formula, symmetry, method, result
LaAgGa6, "P4/mmm, #123", r2SCAN, field gradient Vzz (Ag) 2.15 ×10²¹ V/m²; field gradient's asymmetry (Ag) 0.00
MgPd2Al5, "Immm, #71", r2SCAN, field gradient Vzz (Mg) 2.47 ×10²¹ V/m²; field gradient's asymmetry (Mg) 0.35; quadrupole coupling size (Mg) 11.9 MHz; highest NQR line (Mg) 3.49 MHz; field gradient Vzz (Pd) -6.39 ×10²¹ V/m²; field gradient's asymmetry (Pd) 0.19
Mg3AgAu5, "P6_3/mcm, #193", r2SCAN, field gradient Vzz (Mg) 0.89 ×10²¹ V/m²; field gradient's asymmetry (Mg) 0.14; quadrupole coupling size (Mg) 4.29 MHz; highest NQR line (Mg) 1.28 MHz; field gradient Vzz (Ag) -3.74 ×10²¹ V/m²; field gradient's asymmetry (Ag) 0.00
ZnGaAlTe4, "I-4, #82", r²SCAN+rVV10, field gradient Vzz (Zn) 0.097 ×10²¹ V/m²; field gradient's asymmetry (Zn) 0.00; quadrupole coupling size (Zn) 0.287 MHz; highest NQR line (Zn) 0.086 MHz; field gradient Vzz (Ga) -0.176 ×10²¹ V/m²; field gradient's asymmetry (Ga) 0.00
CdI2-type SiS2, -, r²SCAN+rVV10, field gradient Vzz (Si) -0.095 ×10²¹ V/m²; field gradient's asymmetry (Si) 0.00; field gradient Vzz (S) -6.22 ×10²¹ V/m²; field gradient's asymmetry (S) 0.00; quadrupole coupling size (S) 10.4 MHz; highest NQR line (S) 5.22 MHz
Ba2Pt4AgIn3, "P-4m2, #115", r2SCAN, field gradient Vzz (Ba) -0.93 ×10²¹ V/m²; field gradient's asymmetry (Ba) 0.40; quadrupole coupling size (Ba) 5.30 MHz; highest NQR line (Ba) 2.72 MHz; field gradient Vzz (Ag) 3.11 ×10²¹ V/m²; field gradient's asymmetry (Ag) 0.00
Rb2NaInBi2, "Ibam, #72", r²SCAN+rVV10, field gradient Vzz (Rb) -2.16 ×10²¹ V/m²; field gradient's asymmetry (Rb) 0.06; quadrupole coupling size (Rb) 6.97 MHz; highest NQR line (Rb) 3.49 MHz; field gradient Vzz (Na) 0.54 ×10²¹ V/m²; field gradient's asymmetry (Na) 0.35
CaWO4, "Cmc2_1, #36", r2SCAN, field gradient Vzz (Ca) 4.27 ×10²¹ V/m²; field gradient's asymmetry (Ca) 0.37; quadrupole coupling size (Ca) 4.21 MHz; highest NQR line (Ca) 0.889 MHz; field gradient Vzz (W) -29.6 ×10²¹ V/m²; field gradient's asymmetry (W) 0.01
C10H12CuN4O6, "P-1, #2", r²SCAN+rVV10, field gradient Vzz (Cu) -12.3 ×10²¹ V/m²; field gradient's asymmetry (Cu) 0.14; quadrupole coupling size (Cu) 65.5 MHz; highest NQR line (Cu) 32.9 MHz
TlBiSeS, "R3m, #160", r²SCAN+rVV10, field gradient Vzz (Tl) -6.37 ×10²¹ V/m²; field gradient's asymmetry (Tl) 0.00; field gradient Vzz (Bi) 0.65 ×10²¹ V/m²; field gradient's asymmetry (Bi) 0.00; quadrupole coupling size (Bi) 6.63 MHz; highest NQR line (Bi) 1.11 MHz
Y3Ru2Zn4, "C2/m, #12", r2SCAN, field gradient Vzz (Ru) 6.55 ×10²¹ V/m²; field gradient's asymmetry (Ru) 0.09; quadrupole coupling size (Ru) 72.8 MHz; highest NQR line (Ru) 21.8 MHz
Be2(BO3)Br, "R-3c, #167", r2SCAN, field gradient Vzz (Be) 0.48 ×10²¹ V/m²; field gradient's asymmetry (Be) 0.00; quadrupole coupling size (Be) 0.613 MHz; highest NQR line (Be) 0.306 MHz; field gradient Vzz (B) 2.59 ×10²¹ V/m²; field gradient's asymmetry (B) 0.00
RbHg3Br7, "C2/m, #12", r²SCAN+rVV10, field gradient Vzz (Rb) -5.65 ×10²¹ V/m²; field gradient's asymmetry (Rb) 0.17; quadrupole coupling size (Rb) 18.2 MHz; highest NQR line (Rb) 9.16 MHz
NaSr3MoO6, C2/c, r²SCAN+U, field gradient Vzz (Na) -1.65 ×10²¹ V/m²; field gradient's asymmetry (Na) 0.04; quadrupole coupling size (Na) 4.14 MHz; highest NQR line (Na) 2.07 MHz; field gradient Vzz (Mo) 9.87 ×10²¹ V/m²; field gradient's asymmetry (Mo) 0.36
C17H12BrNO, P-1, r²SCAN+rVV10, field gradient Vzz (O) -15.2 ×10²¹ V/m²; field gradient's asymmetry (O) 0.24; quadrupole coupling size (O) 9.44 MHz; highest NQR line (O) 2.80 MHz; field gradient Vzz (N) -7.46 ×10²¹ V/m²; field gradient's asymmetry (N) 0.22
LaYGaAl, "Amm2, #38", r2SCAN, field gradient Vzz (La) 1.51 ×10²¹ V/m²; field gradient's asymmetry (La) 0.23; quadrupole coupling size (La) 7.54 MHz; highest NQR line (La) 1.61 MHz; field gradient Vzz (Y) -1.99 ×10²¹ V/m²; field gradient's asymmetry (Y) 0.37
CsNiPaTe3, P21/m, r²SCAN+rVV10, field gradient Vzz (Cs) -6.17 ×10²¹ V/m²; field gradient's asymmetry (Cs) 0.73; quadrupole coupling size (Cs) 0.511 MHz; highest NQR line (Cs) 0.103 MHz; field gradient Vzz (Ni) 4.83 ×10²¹ V/m²; field gradient's asymmetry (Ni) 0.56
TiFeCoNi, "Pmmm, #47", r2SCAN, field gradient Vzz (Ti) 0.40 ×10²¹ V/m²; field gradient's asymmetry (Ti) 0.43; quadrupole coupling size (Ti) 2.37 MHz; highest NQR line (Ti) 0.498 MHz; field gradient Vzz (Fe) 4.10 ×10²¹ V/m²; field gradient's asymmetry (Fe) 0.39
Tl2Mn2SbSe6, "C2/m, #12", r²SCAN+rVV10, field gradient Vzz (Sb) -1.16 ×10²¹ V/m²; field gradient's asymmetry (Sb) 0.35; quadrupole coupling size (Sb) 15.2 MHz; highest NQR line (Sb) 4.47 MHz
CsFe(SeO4)2, "P-3m1, #164", r²SCAN+U, field gradient Vzz (Cs) 2.66 ×10²¹ V/m²; field gradient's asymmetry (Cs) 0.01; quadrupole coupling size (Cs) 0.221 MHz; highest NQR line (Cs) 0.047 MHz; field gradient Vzz (Fe) 0.89 ×10²¹ V/m²; field gradient's asymmetry (Fe) 0.00
Cs5TlI6, C2/m, r²SCAN+rVV10, field gradient Vzz (Tl) 0.53 ×10²¹ V/m²; field gradient's asymmetry (Tl) 0.26
Yb3SbBr3, Pm-3m, r²SCAN+rVV10, field gradient Vzz (Sb) 0.00 ×10²¹ V/m²; field gradient Vzz (Br) -12.2 ×10²¹ V/m²; field gradient's asymmetry (Br) 0.00; quadrupole coupling size (Br) 90.9 MHz; highest NQR line (Br) 45.4 MHz
YScNi2Ga2, "P-3m1, #164", r2SCAN, field gradient Vzz (Y) -4.98 ×10²¹ V/m²; field gradient's asymmetry (Y) 0.00; field gradient Vzz (Sc) 0.26 ×10²¹ V/m²; field gradient's asymmetry (Sc) 0.00; quadrupole coupling size (Sc) 1.37 MHz; highest NQR line (Sc) 0.295 MHz
Sc12C5S, C2/m, r2SCAN, field gradient Vzz (S) 1.54 ×10²¹ V/m²; field gradient's asymmetry (S) 0.00; quadrupole coupling size (S) 2.58 MHz; highest NQR line (S) 1.29 MHz